According to SevenNet-0 (machine-learned potential), the NbMnFeAl (110) surface (space group F-43m) (4.2 Å thin film) has a surface energy σ of 2.23 J m-2. According to SevenNet-l3i5 (machine-learned potential), the Ir2Pd3 (10-11) surface (space group R-3m) (7.1 Å thin film) has a surface energy σ of 1.42 J m-2. According to HSE06 hybrid DFT, the (100) surface of GdMn2Si2 (space group I4/mmm) (3.9 Å film) (remark: doubtful: it includes the strain energy of another functional's geometry) has a surface energy σ of 1.56 J m-2. At the r2SCAN+rVV10 level, the PdNi2P (001) surface (space group Cmcm) (9.7 Å thin film) shows a surface energy σ of 2.37 J m-2.